* InScYN₃ (No. 12), In-site Cd (CdIn) (site 2 of 2), Cd doping level: 25%: DFT-PBEsol calculated width of the largest electronic gap close to EF 1.176 eV, calculated occupied-unoccupied gap 0.000 eV
* GaIn₂As₃ (No. 8), neutral As vacancy (VAs) (next to 1 Ga and 3 In), cell size N_atoms = 30: AM05 calculated width of the largest electronic gap close to EF 0.396 eV, calculated occupied-unoccupied gap 0.000 eV
* Li₂Si₂O₅ (lithium disilicate) (No. 37): HSE06@PBE calculated width of the largest electronic gap close to EF 7.228 eV, calculated occupied-unoccupied gap 7.228 eV
* AgCuGa2O4 (P-6m2), neutral Ga interstitial, 32-atom cell: DFT-r2SCAN calculated width of the largest electronic gap close to EF 0.486 eV, calculated occupied-unoccupied gap 0.000 eV
* SnF₄ (tin(IV) fluoride) (No. 139), F-site O (OF) (1-fold site), +0.8% equibiaxial strain parallel to (001), O doping level 25%: HSE06+D3(BJ) (remark: doubtful) calculated width of the largest electronic gap close to EF 2.381 eV
* CaLa₂S₄ (calcium lanthanum sulfide) (No. 122): DFT (LDA) calculated width of the largest electronic gap close to EF 2.035 eV, calculated occupied-unoccupied gap 2.035 eV; vs experiment: CaLa2S4 (Th3P4 type, I-43d): band gap = 2.7 eV (powder)
* ordered Sc₀.₇₅In₀.₂₅N (No. 123): optB86b-vdW calculated width of the largest electronic gap close to EF 0.328 eV, calculated occupied-unoccupied gap 0.328 eV
* ordered ZnS₀.₂Se₀.₆Te₀.₂ (No. 44): DFT-r2SCAN calculated width of the largest electronic gap close to EF 1.597 eV, calculated occupied-unoccupied gap 1.597 eV